First-principles data

crystal & symmetry & functional & remark & calculated bandgap energy [eV] & experimental value \\
\hline
Pd2S3 & Pmmn & GW (G₀W₀@HSE06) & - & 1.15 & - \\
Sr2(PO4)Cl & No. 57 & HSE06 hybrid DFT & - & 6.78 & - \\
CsMg3ZnAs3 & No. 25 & HSE06 hybrid DFT & - & 1.69 & - \\
Ca2HfS4 & No. 65 & HSE06 hybrid DFT & - & 2.65 & - \\
Ag4TeS & C2/c & HSE06 hybrid DFT & - & 0.00 & - \\
Ca2GaBiP & No. 11 & HSE06 hybrid DFT & - & 0.00 & - \\
CN3SO2F3 & P21/c & HSE06 hybrid DFT & - & 6.22 & - \\
Cu4Zn2Ge & No. 65 & r2SCAN meta-GGA & - & 0.00 & - \\
cubic Rb2KCrF6 & - & HSE06 hybrid DFT & - & 6.02 & - \\
SrPbF6 & No. 225 & r2SCAN meta-GGA & - & 4.66 & - \\
Ti3GaC & No. 63 & r2SCAN meta-GGA & - & 0.00 & - \\
Tl2Pt5S6 & P21/c & HSE06 hybrid DFT & - & 1.64 & - \\
Ba3InSe4Br & I4/mcm & HSE06 hybrid DFT & - & 3.15 & - \\
YMoO4 & C2/c & HSE06 hybrid DFT & - & 1.42 & - \\
LaMnTeO6 & No. 15 & HSE06 hybrid DFT & - & 2.89 & - \\
rock-salt MnO & Fm-3m & HSE06 hybrid DFT & - & 2.90 & band gap = 3.7 eV \\
Sr4MgRh3O12 & No. 229 & HSE06 hybrid DFT & - & 0.00 & - \\
Cs2(HTe)(SeH) & No. 6 & HSE06 hybrid DFT & - & 3.42 & - \\
C16H13N3O & No. 7 & r²SCAN+rVV10 & - & 2.66 & - \\
Sr3NbN3 & No. 176 & HSE06 hybrid DFT & - & 1.43 & - \\
Sr2CeThP4 & No. 10 & HSE06 hybrid DFT & - & 1.02 & - \\
ZnMn3(P2O7)2 & No. 14 & HSE06 hybrid DFT & - & 4.48 & - \\
CuAuAl2Te4 & No. 31 & HSE06 hybrid DFT & - & 1.45 & - \\
ErCoGe & No. 62 & r2SCAN meta-GGA & 4f levels left out & 0.00 & - \\
EuCrAmSnO6 & No. 216 & r²SCAN+U & - & 0.00 & - \\
AgCu2Cl6 & No. 2 & HSE06 hybrid DFT & - & 1.10 & - \\
BeFeGe2O6 & No. 15 & HSE06 hybrid DFT & - & 2.87 & - \\
ordered Mg0.5Zn0.5Te & No. 26 & HSE06 hybrid DFT & - & 2.59 & - \\
RbCeCoS3 & No. 63 & HSE06 hybrid DFT & - & 1.03 & - \\
Zn2SnTa2O8 & No. 15 & HSE06 hybrid DFT & - & 3.70 & - \\
AcReH9 & No. 194 & HSE06 hybrid DFT & - & 0.00 & - \\
KRuCl6 & R-3 & HSE06 hybrid DFT & - & 1.81 & - \\